{"formula": "monoclinic NaCeP₂Se₆", "sg": "No. 14", "xc": "HSE", "theoretical VBM–CBM gap [eV]": 2.9}
{"formula": "triclinic C₅H₁₁CuN₃O₃", "sg": "No. 2", "xc": "HSE", "theoretical VBM–CBM gap [eV]": 4.4}
{"formula": "monoclinic Sc₄Ti₂C₃S₃", "sg": "No. 15", "xc": "HSE", "theoretical VBM–CBM gap [eV]": 0.0}
{"formula": "monoclinic Rb₂BiCo₃F₁₂", "sg": "No. 12", "xc": "HSE", "theoretical VBM–CBM gap [eV]": 1.4}